Computed values

[revTPSS] Ga₃InSe₂S₂ (#156) (remark: doubtful: it includes the strain energy of another functional's geometry): formation energy referenced to the P6̄m2 phases of In₂SeS and Ga₂SeS = 24.14 meV/atom